Formula  System  Method  Shortest bond length O-Hf [Å]  Longest bond length O-Hf [Å]  Bond length O-Ta (to the adsorbate) [Å]
bare monoclinic HfO2(-111)  surface O atom (bonded to 2 Hf, and to Ta of the adsorbate; 0.1 Å above the adsorbate-free surface's top heavy atom) beside intact adsorbed TaCl5, coverage 0.76 per nm²  r2SCAN+rVV10  2.14  2.26  1.88